HSE06 run on tetragonal ordered Cs₀.₅Rb₀.₅AgBr₃ in P4/mmm, P4/mmm configuration, 67% heteroatomic pairs (remark: doubtful: it includes the strain energy of another functional's geometry) finished: relative energy vs. I4̄m2 ordering = 0.689 meV/atom
PBEsol run on monoclinic LaPdPtGe₂ in C2 (remark: doubtful: the cells may differ in a second way, such as a distortion that only some of them made, so their differences needn't come from the stated change) finished: relative energy vs. I4̄m2 ordering = 3.692 meV/atom
HSE06 run on orthorhombic Au₃AgIn₃Sb₂ in C222₁ (remark: doubtful: it includes the strain energy of another functional's geometry) finished: relative energy vs. I4̄m2 ordering = -5.904 meV/atom
r²SCAN run on orthorhombic SrTiNiAs₂ in F222 finished: relative energy vs. I4̄m2 ordering = 63.90 meV/atom
r²SCAN run on tetragonal ordered Hf₀.₅Zr₀.₅Ga in I4₁md finished: relative energy vs. I4̄m2 ordering = 0.181 meV/atom
HSE06 run on orthorhombic CrHfCN in Imma (remark: doubtful: it includes the strain energy of another functional's geometry) finished: relative energy vs. I4̄m2 ordering = -11.98 meV/atom
BEEF-vdW run on orthorhombic Sc₄SiPS₂ in Cmme (remark: doubtful: it includes the strain energy of another functional's geometry) finished: relative energy vs. I4̄m2 ordering = 1.882 meV/atom
r²SCAN run on RbNaCdTe2 in Cm (remark: doubtful: it includes the strain energy of another functional's geometry) finished: relative energy vs. I4̄m2 ordering = 6.423 meV/atom
r²SCAN run on In2Ga2BAs5 in Imm2, Imm2 order with 20% unlike pairs finished: relative energy vs. I4̄m2 ordering = -4.008 meV/atom
SevenNet-0 (machine-learned potential) run on CaCoNiSi2 in P42/mmc finished: relative energy vs. I4̄m2 ordering = -0.155 meV/atom
HSE06 run on monoclinic CsLiCdSe₂ in P2/m finished: relative energy vs. I4̄m2 ordering = 11.34 meV/atom
PET-OMAD-S (machine-learned potential) run on orthorhombic GeSc₂S₄ in Cmme (remark: doubtful: the cell's symmetry or starting geometry may have kept it from a lower structure) finished: relative energy vs. I4̄m2 ordering = 1.900 meV/atom
vdW-DF2 run on SrCuZnAs2 in F222, F222 order (remark: doubtful: it includes the strain energy of another functional's geometry) finished: relative energy vs. I4̄m2 ordering = 0.626 meV/atom
r²SCAN run on orthorhombic SrCuMnGe₂ in F222, ordered, space group F222 (remark: not the ground state; doubtful) finished: relative energy vs. I4̄m2 ordering = 19.54 meV/atom
SCAN+rVV10 run on SrCoNiP2 in F222, F222 order (remark: doubtful: it includes the strain energy of another functional's geometry) finished: relative energy vs. I4̄m2 ordering = 2.193 meV/atom
optB88-vdW run on monoclinic BaZnGa₂Ge in C2 (remark: doubtful: it includes the strain energy of another functional's geometry) finished: relative energy vs. I4̄m2 ordering = -10.15 meV/atom
BLYP run on orthorhombic ordered In₀.₂Ga₀.₄Al₀.₄P in C222 (remark: doubtful: it includes the strain energy of another functional's geometry) finished: relative energy vs. I4̄m2 ordering = -3.628 meV/atom